DFT results

## BiSbTe3 (space group Pnma), wavelength: 980, thickness: 1500, diameter: 30, bias: 3, gap: HSE06, bands: hse06, shift: 0.25
AMSET (on HSE06's bands) results
remark: with an input set by hand
μn (photodiode): 311.6 cm²/Vs
hole mobility in the photodiode: 61.4 cm²/Vs